{"compound": "α-cristobalite SiO2(101) with 4.9 single silanols per nm²", "system": "C atom (in a molecule with no bond to the surface; bonded to 2 O and C) of intact adsorbed acetic acid, coverage 0.61 per nm²", "method": "r²SCAN on r²SCAN+rVV10 geometries", "remark": "less sure, as electrons probably drifted into a level that the hole pulls down", "Bader charge of C (with the core hole, counting its charge) [e]": 0.50, "adsorbate's gain of Bader electrons with the core hole (which overstates the charge transfer)": 0.11}